Calculated properties

Q: What does rVV10 give for Hf2TaSe4Te2 (space group P3m1)?
A: The DOS near EF (about ±0.4 eV) is 0.352 states/eV per atom.

Q: What does PBEsol give for a neutral Ti-on-Si antisite (7-fold site) in TiCoNi2Si2 (space group P21/m) (24-atom cell)?
A: The DOS near EF (about ±0.4 eV) is 0.653 states/eV per atom.

Q: What does LDA give for neutral interstitial sodium (Na_{i}) in Cs2NaNbOF5 (space group I4mm) (30-site supercell) (remark: doubtful: the average over energy may be far from the value at the Fermi level itself, and can even change the other way)?
A: The DOS near EF (about ±0.4 eV) is 0.283 states/eV per atom.

Q: What does PBEsol give for the neutral oxygen vacancy (VO) (next to 3 Fe and 1 Mn) in CuMnFe4O8 (space group F-43m) (28-site supercell)?
A: The DOS near EF (about ±0.4 eV) is 0.773 states/eV per atom, the spin polarization around the Fermi energy is -72.16 %, the cell spin magnetic moment is 20 Bohr magnetons and the maximum spin magnetic moment on a single atom is 3.819 Bohr magnetons.

Task: estimate the LDA result for Ta2WMo2Si3 (space group C2/c).
Answer: DOS near EF (about ±0.4 eV) 0.507 states/eV per atom

Task: estimate the HISS result for a substitutional tungsten impurity at the tantalum site (WTa) (site 2 of 2) in HfTaNbC3 (space group P4mm) (1 out of 8).
Answer: DOS near EF (about ±0.4 eV) 0.224 states/eV per atom

Q: What does r2SCAN+SOC give for a neutral C vacancy (site 2 of 3) in Ge7Si2C3 (space group Cm) (36-atom cell)?
A: The DOS near EF (about ±0.4 eV) is 0.152 states/eV per atom.

Q: What does r2SCAN-L give for the neutral oxygen vacancy (VO) (2-fold site) in SnZnGe2O6 (space group R3) (40-site supercell)?
A: The DOS near EF (about ±0.4 eV) is 0.004 states/eV per atom.

Task: estimate the r2SCAN+rVV10 result for a substitutional copper impurity at the silver site (CuAg) in Fr2AgF6 (space group Fm-3m) (1 out of 4).
Answer: DOS near EF (about ±0.4 eV) 0.233 states/eV per atom, spin polarization around the Fermi energy 95.11 %, cell spin magnetic moment 4 Bohr magnetons and maximum spin magnetic moment on a single atom 0.941 Bohr magnetons

Q: What does MS1 give for Ba3In3Ga2 (space group P63/mmc)?
A: The DOS near EF (about ±0.4 eV) is 0.500 states/eV per atom.

Q: What does HSE06 give for a substitutional rhenium impurity at the aluminum site (ReAl) in Ta2AlC MAX phase (1 out of 8)?
A: The DOS near EF (about ±0.4 eV) is 0.316 states/eV per atom.

Task: estimate the PBEsol result for neutral antisite silver on the gold sublattice (AgAu) (next to 8 Au and 4 Cu) in Au5Ag2Cu (space group C2/m) (32-site supercell).
Answer: DOS near EF (about ±0.4 eV) 0.292 states/eV per atom

Q: What does LDA give for a substitutional platinum impurity at the nickel site (PtNi) (site 3 of 3) in Fe6CoNi3 (space group P4mm) (Pt doping level: 16.7%)?
A: The DOS near EF (about ±0.4 eV) is 1.279 states/eV per atom, the spin polarization around the Fermi energy is -16.67 %, the cell spin magnetic moment is 36.6 Bohr magnetons and the maximum spin magnetic moment on a single atom is 2.604 Bohr magnetons.

Task: estimate the r2SCAN result for Ta substituting for Zr (6-fold site) in Zr4C3P (space group P63/mmc) (1 in 24).
Answer: DOS near EF (about ±0.4 eV) 0.199 states/eV per atom

Task: estimate the PBEsol result for Mn substituting for Cr in Cr2Rh (space group Fd-3m) (1 in 16).
Answer: DOS near EF (about ±0.4 eV) 0.917 states/eV per atom

Q: What does LDA give for a substitutional lead impurity at the magnesium site (PbMg) (site 2 of 6) in Mg4YCu (space group Cmmm) (1 out of 32)?
A: The DOS near EF (about ±0.4 eV) is 0.491 states/eV per atom.

Q: What does AM05 give for tungsten diboride (WB2) (space group R-3m)?
A: The DOS near EF (about ±0.4 eV) is 0.161 states/eV per atom.

Task: estimate the PBEsol result for Ir substituting for Co (next to 8 Co) in Co3Ga (space group Fm-3m) (1 in 24).
Answer: DOS near EF (about ±0.4 eV) 1.194 states/eV per atom, spin polarization around the Fermi energy -63.47 % and maximum spin magnetic moment on a single atom 1.683 Bohr magnetons

Q: What does mBEEF give for Au4In2Sb (space group P21/m)?
A: The DOS near EF (about ±0.4 eV) is 0.391 states/eV per atom.

Q: What does LDA give for Zr6CoSe2 (space group P31m)?
A: The DOS near EF (about ±0.4 eV) is 0.770 states/eV per atom.

Q: What does HSE06 give for a substitutional calcium impurity at the strontium site (CaSr) in SrMg5 (space group P6/mmm) (1 out of 12)?
A: The DOS near EF (about ±0.4 eV) is 0.492 states/eV per atom.

Q: What does GFN1-xTB (tight binding) give for a substitutional phosphorus impurity at the carbon site (PC) in Ge3SiC (space group C2/m) (1 out of 6)?
A: The DOS near EF (about ±0.4 eV) is 0.148 states/eV per atom.

Task: estimate the r2SCAN result for HfCuSn (space group P63mc).
Answer: DOS near EF (about ±0.4 eV) 0.340 states/eV per atom

Task: estimate the r2SCAN result for the neutral carbon vacancy (VC) (site 2 of 4) in TaNb6MoC4 (space group P3m1) (48-site supercell).
Answer: DOS near EF (about ±0.4 eV) 0.470 states/eV per atom

Task: estimate the r2SCAN result for Cu substituting for Ni in YbNiSb (space group F-43m) (1 in 8) (remark: 4f moments left out).
Answer: DOS near EF (about ±0.4 eV) 0.853 states/eV per atom, cell spin magnetic moment 0.002 Bohr magnetons and maximum spin magnetic moment on a single atom 0.000 Bohr magnetons

Task: estimate the PBEsol result for Ti2ZnO (space group P21/m) (remark: doubtful: it relaxed to a cell whose proportions differ from the given one's by over 8%).
Answer: DOS near EF (about ±0.4 eV) 0.697 states/eV per atom

Task: estimate the PBEsol result for Ti3Ta2Ge3 (space group P63/mcm).
Answer: DOS near EF (about ±0.4 eV) 0.730 states/eV per atom

Q: What does r2SCAN give for a neutral Ge interstitial in BaPd6Ge4 (space group P-6m2) (33-atom cell)?
A: The DOS near EF (about ±0.4 eV) is 0.392 states/eV per atom.

Q: What does HSE12s give for a neutral Ni vacancy (site 1 of 2) in MnNi6Zn (space group P-6m2) (24-atom cell)?
A: The DOS near EF (about ±0.4 eV) is 0.271 states/eV per atom, the spin polarization around the Fermi energy is -11.13 %, the cell spin magnetic moment is 28.83 Bohr magnetons and the maximum spin magnetic moment on a single atom is 4.272 Bohr magnetons.

Task: estimate the BEEF-vdW result for a neutral Si vacancy in YbNi2Si2 (space group I4/mmm) (25-atom cell).
Answer: DOS near EF (about ±0.4 eV) 0.629 states/eV per atom

Q: What does r2SCAN+D3(BJ) give for the neutral tantalum vacancy (VTa) in Hf2TaS2Se4 (space group P3m1) (36-site supercell)?
A: The DOS near EF (about ±0.4 eV) is 0.174 states/eV per atom.

Task: estimate the SOGGA result for a neutral Sr vacancy (site 2 of 2) in Sr3Cu4As4 (space group P-3m1) (33-atom cell).
Answer: DOS near EF (about ±0.4 eV) 0.411 states/eV per atom